Simulation summary

amorphous In-Ga-Zn oxide (In:Ga:Zn = 1:1:2), O atom (bonded to 2 Ga and 1 Zn at 1.86 to 2.01 Å), defect-free, quenched sample 3 | r2SCAN (remark: such values missed their lab check; a learned potential made the glass) | oxygen-17 quadrupolar coupling C_Q: 4.64 MHz | electric-field-gradient (EFG) asymmetry η: 0.39
organosilicate glass (SiCOH) with one methyl group to each Si (modelled as Si22C22O33H66), one Ne atom, at one cell's bottleneck, centred 1.57 Å from the nearest atom of the undisturbed glass, closest contact Ne to H 2.44 Å | r2SCAN on r2SCAN+rVV10 geometries (remark: not checked against measurements; the glass is a bond-switching model; what the saddle joins is unconfirmed; the barrier is only a lower bound for its path; one of the path's saddles is unconfirmed, so the barrier may be too low) | permeation barrier (highest point on the lowest-barrier path through the glass, relative to the free gas): 0.21 eV | diffusion barrier (highest point on the lowest-barrier path through the glass, relative to the lowest-energy site): 0.26 eV
amorphous oxide with a metal composition of In:Ga:Zn = 2:1:1, In atom (bonded to 5 O and 1 H; to 6 O without the defect; 2.01 Å from the defect) at an O vacancy holding one H (charge +1; as H on metal; the missing O was bonded to 1 In and 2 Ga; nearest metals Ga at 1.8 Å, In at 2.0 Å, Ga at 2.7 Å, Zn at 3.2 Å and In at 3.3 Å) | HSE06 on r2SCAN geometries (remark: such values missed their lab check, which had only other elements; a learned potential made the glass) | quadrupole coupling constant C_Q of ¹¹⁵In: -341 MHz
polar Pca2₁ phase of HfO₂ with 12.5 cat.% Y and F on 6.25% of anion sites, cell and ions relaxed to zero stress, single Hf₂₈Y₄O₆₀F₄ SQS cell, single-domain state, 1 along the long axis, 3 along P measured from the fluorite phase | PBEsol (remark: not checked against measurements) | elastic stiffness coefficient c11 (Voigt notation): 373 GPa | elastic stiffness coefficient c22 (Voigt notation): 371 GPa | elastic stiffness coefficient c33 (Voigt notation): 369 GPa | elastic stiffness coefficient c23 (Voigt notation): 130 GPa | elastic stiffness coefficient c13 (Voigt notation): 119 GPa | elastic stiffness coefficient c12 (Voigt notation): 148 GPa
H/Si(111) (1 ML, one H on each top Si), O atom (in C5H3F6O2; bonded to H and C; donating an H bond to O) of reacted hexafluoroacetylacetone (enol) (turned into C5H3F6O2 (with H from the slab, on Si)), areal coverage of 0.87 per square nanometer | PBEsol ΔSCF on r2SCAN+rVV10 geometries (remark: its lab check passed, but had no case like this; other products may be lower) | EB(O 1s) (adsorbate-free surface E_vac = 0, calibrated to one experimental line): 538.15 eV
wurtzite beryllium oxide (P6₃mc, hexagonal), F-for-O substitution, q = +1 | r2SCAN | F displacement from the ideal lattice site: 0.01 Å
dissociative electron attachment to gas-phase SnF₄ yielding SnF₃⁻ + F | PBE0-D3(BJ)//ωB97X-D3(BJ) (remark: not checked against measurements) | thermochemical onset at 0 K: 0.34 eV
indium gallium zinc oxide (R3m, rhombohedral), Ag-for-In substitution | HSE06 | shortest Ag–O bond length, q = +2: 2.02 Å | magnitude of the Ag displacement from its lattice site for defect charge +2: 0.01 Å | shortest Ag–O bond length, q = +1: 2.04 Å | magnitude of the Ag displacement from its lattice site for defect charge +1: 0.01 Å | shortest Ag–O bond length, q = 0: 2.19 Å | magnitude of the Ag displacement from its lattice site for defect charge 0: 0.01 Å